DFT results

Sc2RhGe3 [Cm]; DFT (r2SCAN); mean Bader charge (Sc): 1.53 e; mean Bader charge (Rh): -1.25 e; mean Bader charge (Ge): -0.60 e
Sc4CNS2 [P2/m]; DFT (r2SCAN); mean Bader charge (Sc): 1.76 e; mean Bader charge (C): -2.21 e; mean Bader charge (N): -1.95 e; mean Bader charge (S): -1.43 e
TlNaBr3 [C2/c]; r2SCAN+rVV10; mean Bader charge (Na): 0.89 e; mean Bader charge (Tl): 0.92 e; mean Bader charge (Br): -0.60 e
AlMn5 [Cmmm]; DFT (r2SCAN); mean Bader charge (Mn): -0.12 e; mean Bader charge (Al): 0.60 e
Ti6VSn [Amm2]; DFT (r2SCAN); mean Bader charge (Ti): 0.46 e; mean Bader charge (V): -0.97 e; mean Bader charge (Sn): -1.80 e
Rh2ZrY2 [Immm]; DFT (r2SCAN); mean Bader charge (Y): 1.57 e; mean Bader charge (Zr): 0.82 e; mean Bader charge (Rh): -1.98 e
C2H5N3OS [P21/c]; r2SCAN+rVV10; mean Bader charge (C): 1.21 e; mean Bader charge (H): 0.42 e; mean Bader charge (O): -1.26 e; mean Bader charge (N): -1.04 e; mean Bader charge (S): -0.15 e
ZnLaGeF [P4/nmm]; DFT (r2SCAN); mean Bader charge (La): 1.84 e; mean Bader charge (Zn): 0.13 e; mean Bader charge (Ge): -1.13 e; mean Bader charge (F): -0.85 e